Computed values

With r²SCAN, we obtain for Sc2Ir2B [Cmcm] a density of 11.11 g/cm^3, an energy above the convex hull of competing phases of 236 meV per atom, a cohesive energy (E_coh) of 6.49 eV/atom and an electronic DOS g(E_F) of 0.38 per eV per atom.